r2SCAN meta-GGA run on CdCu2SiSe2S2 (space group Fmm2) finished: Cu root mean square displacement (1D RMSD) at 0 K = 0.054 Å, Cd root mean square displacement (1D RMSD) at 0 K = 0.046 Å, Si root mean square displacement (1D RMSD) at 0 K = 0.048 Å, Se root mean square displacement (1D RMSD) at 0 K = 0.042 Å, S root mean square displacement (1D RMSD) at 0 K = 0.051 Å
r2SCAN meta-GGA run on ordered CuInSe1.5S0.5 (space group C2) finished: Cu root mean square displacement (1D RMSD) at 0 K = 0.055 Å, In root mean square displacement (1D RMSD) at 0 K = 0.042 Å, Se root mean square displacement (1D RMSD) at 0 K = 0.043 Å, S root mean square displacement (1D RMSD) at 0 K = 0.051 Å